First-principles data

| crystal | system | theory | remark | result |
|---|---|---|---|---|
| surface reaction N₂H₄(ads) → 2 NH₂(ads) on Ir(111) with 1.9 preadsorbed Cp ligands per nm² | supercell area of 1.61 nm² | harmonic transition-state theory on optB88-vdW//rev-vdW-DF2 | the same calculation in rev-vdW-DF2 missed its lab check on clean surfaces' barriers; the layer has a lower arrangement that the search missed | log10 of the forward rate constant in s⁻¹ (200 °C) 8.5; log10 of the forward rate constant in s⁻¹ (300 °C) 9.1; log10 of the forward rate constant in s⁻¹ (400 °C) 9.6 |
| reaction Ru(dmpd)2* → Ru(dmpd)* + dmpd* on Ru(0001) precovered with 7.5 O per nm² | 1.59 nm² cell, dmpd: 2,4-dimethylpentadienyl | harmonic transition-state theory on rev-vdW-DF2 | this method missed its lab check on clean surfaces' barriers; the barrier may be far too high, as the path may not begin at the reactant's lowest pose; DFT didn't follow the whole path; the saddle is mainly another motion than the bond's breaking; may be too fast, as any rise to the separated fragments isn't counted | log10 of the forward rate constant in s⁻¹ (200 °C) 6.1; log10 of the forward rate constant in s⁻¹ (300 °C) 7.4; log10 of the forward rate constant in s⁻¹ (400 °C) 8.3 |
| reaction Ni(iPr-dad)* → Ni(CH3CH(CH3)NCHCHNC(CH3)CH3)* + H* on Ni/Si-terminated NiSi(010) (axes b < a < c) | iPr-dad: 1,4-diisopropyl-1,4-diazabutadiene | harmonic transition-state theory on rev-vdW-DF2 | this method missed its lab check on barriers; the surface itself rearranges | log10 of the forward rate constant in s⁻¹ (200 °C) 7.0; log10 of the forward rate constant in s⁻¹ (300 °C) 7.9; log10 of the forward rate constant in s⁻¹ (400 °C) 8.6 |
| Ti(CH₃)Cl₃* + SiCl₃* → Ti(CH₃)Cl₂* + SiCl₄* on Si-terminated C49-phase TiSi₂(021), indexed in the a < c < b setting | - | harmonic transition-state theory on RPBE//rev-vdW-DF2 | an adsorbed state has a lower form, perhaps behind a barrier; the path may rise further; only an estimate, as no saddle converged; further bonds break past the saddle | log10 of the forward rate constant in s⁻¹ (200 °C, per site at unit coverages) 7.0; log10 of the forward rate constant in s⁻¹ (300 °C, per site at unit coverages) 7.8; log10 of the forward rate constant in s⁻¹ (400 °C, per site at unit coverages) 8.4 |
| reaction Si₂H₆* + F* → SiH₃SiH₂* + HF* on Mo(110) precovered with 7.1 F per nm² | supercell area of 1.12 nm² | harmonic transition-state theory on r²SCAN+rVV10//rev-vdW-DF2 | the same calculation in rev-vdW-DF2 missed its lab check on clean surfaces' barriers; the layer rearranges into a higher form than its reference, and a lower one may exist; an adsorbate has partly split; an adsorbed state may be short-lived; it may split as it lands; the barrier may be far too high, as the path may not begin at the reactant's lowest pose | log10 of the forward rate constant in s⁻¹ (200 °C, per site at unit coverages) -18.7; log10 of the forward rate constant in s⁻¹ (300 °C, per site at unit coverages) -13.1; log10 of the forward rate constant in s⁻¹ (400 °C, per site at unit coverages) -9.1 |
| elementary step NH₂* + * → NH* + H* on Rh(100) | - | harmonic transition-state theory on optB88-vdW//rev-vdW-DF2 | the same calculation in rev-vdW-DF2 missed its lab check on barriers | log10 of the forward rate constant in s⁻¹ (200 °C) 2.8; log10 of the forward rate constant in s⁻¹ (300 °C) 4.6; log10 of the forward rate constant in s⁻¹ (400 °C) 5.9; log10 of the backward rate constant in s⁻¹ (300 °C, per site at unit coverages) 2.2 |
| the reaction SiH4* + F* → SiH3* + HF* on Si-terminated tetragonal MoSi2(112) precovered with 16.9 F per nm² | 1.24 nm² cell | harmonic transition-state theory on RPBE//rev-vdW-DF2 | the surface itself rearranges; the layer has a lower arrangement that the search missed; the layer rearranges into a lower form than its reference; may include a further rebuilding of the surface; the barrier may be too low, as DFT didn't follow the whole path | log10 of the forward rate constant in s⁻¹ (200 °C, per site at unit coverages) -14.4; log10 of the forward rate constant in s⁻¹ (300 °C, per site at unit coverages) -9.6; log10 of the forward rate constant in s⁻¹ (400 °C, per site at unit coverages) -6.3 |
| C₂H₄* → 2 CH₂* on Al/Ru-terminated RuAl(110) | - | harmonic transition-state theory on r²SCAN+rVV10//rev-vdW-DF2 | the same calculation in rev-vdW-DF2 missed its lab check on barriers; the slab's lower magnetic state isn't used | log10 of the forward rate constant in s⁻¹ (200 °C) 2.5; log10 of the forward rate constant in s⁻¹ (300 °C) 4.4; log10 of the forward rate constant in s⁻¹ (400 °C) 5.7; log10 of the backward rate constant in s⁻¹ (300 °C, per site at unit coverages) 4.4; log10 of the reaction probability per collision from the gas (300 °C) 0.0 |
| decomposition of chemisorbed or physisorbed Hf(NH₃)Br₂ to surface-bound Hf(NH₂)Br₂ and H on Hf/N-terminated HfN(100) | - | harmonic transition-state theory on RPBE//rev-vdW-DF2 | the barrier may be too low, as DFT didn't follow the whole path | log10 of the forward rate constant in s⁻¹ (200 °C) 6.6; log10 of the forward rate constant in s⁻¹ (300 °C) 7.6; log10 of the forward rate constant in s⁻¹ (400 °C) 8.3; log10 of the backward rate constant in s⁻¹ (300 °C, per site at unit coverages) -1.0 |
| the reaction CH3CH2CH* → CH3CH2C* + H* on Si/Ti-terminated Ti5Si3(0001) | - | harmonic transition-state theory on optB88-vdW//rev-vdW-DF2 | the same calculation in rev-vdW-DF2 missed its lab check on barriers; the program warned about an electronic state | log10 of the forward rate constant in s⁻¹ (200 °C) 8.6; log10 of the forward rate constant in s⁻¹ (300 °C) 9.4; log10 of the forward rate constant in s⁻¹ (400 °C) 9.9; log10 of the backward rate constant in s⁻¹ (300 °C, per site at unit coverages) -0.7 |
| CH₃NHCCH* → CH₃NCCH* + H* step on the (101) face of Al/Cu-terminated θ-CuAl₂ | - | harmonic transition-state theory on r²SCAN+rVV10//rev-vdW-DF2 | the same calculation in rev-vdW-DF2 missed its lab check on barriers; the surface itself rearranges | log10 of the forward rate constant in s⁻¹ (200 °C) 0.2; log10 of the forward rate constant in s⁻¹ (300 °C) 2.4; log10 of the forward rate constant in s⁻¹ (400 °C) 3.9; log10 of the backward rate constant in s⁻¹ (300 °C, per site at unit coverages) 1.3; log10 of the reaction probability per collision from the gas (300 °C) 0.0 |
| reaction Si₂Cl₆* → 2 SiCl₃* on Si-terminated Mo₃Si(110) precovered with 3.0 CO per nm² | supercell area of 1.35 nm² | harmonic transition-state theory on r²SCAN+rVV10//rev-vdW-DF2 | the same calculation in rev-vdW-DF2 missed its lab check on clean surfaces' barriers; DFT didn't follow the whole path; may be too fast, as any rise to the separated fragments isn't counted | log10 of the forward rate constant in s⁻¹ (200 °C) 2.1; log10 of the forward rate constant in s⁻¹ (300 °C) 3.9; log10 of the forward rate constant in s⁻¹ (400 °C) 5.1 |
| dissociation step *Co(CH₂CHCH₂)(CO)₂ → *Co(CO)₂ + *CH₂CHCH₂ on the (110) facet of CoSi₂ terminated by both Co and Si | - | harmonic transition-state theory on rev-vdW-DF2 | this method missed its lab check on barriers; the barrier may be too low, as DFT didn't follow the whole path | log10 of the forward rate constant in s⁻¹ (200 °C) 6.3; log10 of the forward rate constant in s⁻¹ (300 °C) 7.6; log10 of the forward rate constant in s⁻¹ (400 °C) 8.5; log10 of the backward rate constant in s⁻¹ (300 °C, per site at unit coverages) 5.0 |
| reaction Rh(CH2CHCH2)* → Rh* + CH2CHCH2* on Al/Rh-terminated RhAl(110) precovered with 3.0 Cl per nm² | supercell area of 1.01 nm² | harmonic transition-state theory on optB88-vdW//rev-vdW-DF2 | the same calculation in rev-vdW-DF2 missed its lab check on clean surfaces' barriers; the layer rearranges into a higher form than its reference, and a lower one may exist; DFT didn't follow the whole path | log10 of the forward rate constant in s⁻¹ (200 °C) 3.1; log10 of the forward rate constant in s⁻¹ (300 °C) 4.8; log10 of the forward rate constant in s⁻¹ (400 °C) 6.0 |
| elementary step Pt(acac)2* + O* → Pt(CH₃C(O)CHC(CH₂)O)(acac)* + OH* over Pt(111) | acac: acetylacetonate | harmonic transition-state theory on rev-vdW-DF2 | this method missed its lab check on barriers; the barrier may be too low, as DFT didn't follow the whole path | log10 of the forward rate constant in s⁻¹ (200 °C, per site at unit coverages) 4.3; log10 of the forward rate constant in s⁻¹ (300 °C, per site at unit coverages) 5.7; log10 of the forward rate constant in s⁻¹ (400 °C, per site at unit coverages) 6.7; log10 of the backward rate constant in s⁻¹ (300 °C, per site at unit coverages) 3.9 |
| elementary step CH₂N* + * → HCN* + H* on NiAl(100) with Al termination | - | harmonic transition-state theory on r²SCAN+rVV10//rev-vdW-DF2 | the same calculation in rev-vdW-DF2 missed its lab check on barriers; the barrier may be too low, as DFT didn't follow the whole path | log10 of the forward rate constant in s⁻¹ (200 °C) 7.4; log10 of the forward rate constant in s⁻¹ (300 °C) 8.4; log10 of the forward rate constant in s⁻¹ (400 °C) 9.1; log10 of the backward rate constant in s⁻¹ (300 °C, per site at unit coverages) 5.4 |
| dissociation of adsorbed Ta(CH₃)₃Cl₂ into adsorbed Ta(CH₃)₂Cl₂ and CH₃ on Al-terminated Al₃Ta(110) with 17.9 preadsorbed Ta atoms per nm² | supercell area of 1.4 nm² | harmonic transition-state theory on RPBE//rev-vdW-DF2 | it may split as it lands; may be too fast, as any rise to the separated fragments isn't counted; DFT didn't follow the whole path; further bonds break past the saddle | log10 of the forward rate constant in s⁻¹ (200 °C) 9.2; log10 of the forward rate constant in s⁻¹ (300 °C) 9.8; log10 of the forward rate constant in s⁻¹ (400 °C) 10.2 |
| reaction Ni(CH3N(CH2)CH2CH(CH3)O)(dmap)* → Ni(dmap)* + CH3N(CH2)CH2CH(CH3)O* on Ni(111) | dmap: 1-dimethylamino-2-propoxide | harmonic transition-state theory on r²SCAN+rVV10//rev-vdW-DF2 | the same calculation in rev-vdW-DF2 missed its lab check on barriers; its magnetic state may differ from rev-vdW-DF2's; the barrier may be too low, as DFT didn't follow the whole path | log10 of the forward rate constant in s⁻¹ (200 °C) 5.9; log10 of the forward rate constant in s⁻¹ (300 °C) 7.1; log10 of the forward rate constant in s⁻¹ (400 °C) 8.0 |